Formula; Space group; Case; Theory; Result
HfSnSeS2; Pnma; -; hybrid DFT (HSE06); calculated Eg 1.38 eV
HfPt5In2; I4/mmm; -; DFT (r2SCAN); volume 16.8 Å3/atom
Sr2PbO4-type cadmium orthostannate; -; -; DFT (r2SCAN); bulk modulus 156 GPa
Ti7C6; P-1; -; DFT (r2SCAN); "density 4.74 g/cm^3; decomposition energy ΔEd (compound minus competing phases) 0 meV atom⁻¹; cohesive energy per atom 7.03 eV/atom; density of states at the Fermi level 0.24 per eV per atom"
BaSrCdMoO6; P21; -; hybrid DFT (HSE06); calculated minimum vertical gap between the valence and conduction bands 3.90 eV
TiCoSb (titanium cobalt antimonide); P-62m; -; DFT (r2SCAN); "largest atomic magnetic moment 1.08 Bohr magnetons; saturation magnetisation μ_0M_s 0.00 T; unsigned degree of spin polarisation at EF 0.00 %; energy gain of the FM state over the most stable alternative spin configuration -12 meV per magnetic atom"
Ba2RhHO2; Immm; -; DFT (r2SCAN); magnetization M 0.04 μB/atom
Co5Pt4Ge; P4/m; (211) slab, slab: large; RPBE; E_ads(O) from RPBE 0.62 eV